Computed values

Crystal	Symmetry	Functional	Formation energy per atom [eV atom⁻¹]	observed
vanadium oxide dichloride	Ama2	r2SCAN+U	-1.74	VOCl2 (Immm): formation enthalpy -165 kcal/mol (298 K)